According to r2SCAN meta-GGA, Ta5Mn4Ni in P4/mmm (+1% biaxial strain in the (001) plane) has a calculated band gap of 0.00 eV.